Rb<sub>5</sub>CuSe<sub>3</sub> (P-62m), +3% biaxial strain in the (11-20) plane | HSE06 | calculated E<sub>g</sub>^dir: 1.253 eV